Computed values

In<sub>6</sub>N<sub>5</sub>As in P31m by GFN1-xTB (tight binding) → lowest optical phonon frequency at Γ (imaginary shown as negative) 53.16 cm-1